Calculated properties

| compound | space group | method | remark | result |
|---|---|---|---|---|
| Mg2SiSe4 | Pnma | G0W0 from r2SCAN (with r2SCAN's spin-orbit coupling added) | - | calculated G0W0+SOC direct band gap 3.84 eV; calculated difference between the direct and fundamental band gaps (G0W0+SOC) 0.00 eV |
| ScHf3 | P63/mmc | Eliashberg theory (on r2SCAN's linear response, with PBEsol's spin-orbit correction) | - | Sommerfeld constant from r2SCAN with any spin-orbit coupling correction included 8.33 mJ/(mol K²); T_c (anisotropic Eliashberg, r2SCAN, any SOC correction included) 0.0 K; total EPC strength 0.34; T_c (isotropic Migdal–Eliashberg) 0.0 K; λ × mean-squared phonon energy from r2SCAN (SOC correction included, if any) 77 meV²; α²F-weighted log-average phonon energy from r2SCAN, including any correction for SOC 13.0 meV |
| PrBi2O4Br | P4/mmm | BSE on r2SCAN | - | O K-edge XLD 1.26 Mb; BSE core-exciton binding energy of the first O K-edge peak -1.6 eV |
| Ba2PtGe3 | Fmmm | r2SCAN | - | formation energy from the elements -0.81 eV atom⁻¹ |
| Ho2Cr2C3 | C2/m | r2SCAN | 4f moments left out | largest atomic magnetic moment 0.75 Bohr magnetons; saturation magnetisation μ_0M_s 0.00 T; modulus of the electron spin polarization P(E_F) 0.00 %; ferromagnetic stabilization energy relative to the lowest competing magnetic order -7 meV per magnetic atom |
| MgCd7O8 | P3m1 | r2SCAN | - | modulus of rigidity 19 GPa; Young's modulus E 54 GPa |
| ZnBeTe2 | P-4m2 | a model fitted to full electron-phonon transport (PBEsol, on bands fitted to HSE06's, with spin-orbit coupling) | - | maximum n-type power factor (direction-averaged, from a model fitted to full matrix elements) 6.5 μW/(cm K²) |
| SrAs2O6 | P-31m | r2SCAN+rVV10 | - | K_0 130 GPa |
| BaSrDy4O8 | Pmc21 | PBE0 | - | mean atomic volume 15.1 Å3/atom |
| AgCd2GaTe4 | I-42m | HSE06 with spin-orbit coupling where it matters, at 300 K | - | electron density-of-states effective mass (HSE06) 0.10 mₑ |
| YAlTe3 (0 1 0) | Ama2 | r2SCAN | - | γ_surf 0.01 J/m2 |
| Gd3CuO6 | P-1 | r2SCAN+U, with HSE06's ε∞ | - | highest phonon frequency at Γ with the non-analytical term correction 673 cm-1; static birefringence Δn(0) 1.375 |